Computed values

We ran rVV10 on monoclinic Hf₂S₂Se₄Ti (space group C2/m, monoclinic) (remark: doubtful: the cell and its end members may not have kept one structure) and found that its energy of mixing from Hf2TiS6 and Hf2TiSe6 in the C2/m structure is -4.537 meV/atom.
When Hf2TiSe5S (space group Cm) is calculated with r2SCAN+D3(BJ) (remark: doubtful: the cell and its end members may not have kept one structure), the energy of mixing from Hf2TiS6 and Hf2TiSe6 in the C2/m structure is 6.506 meV/atom.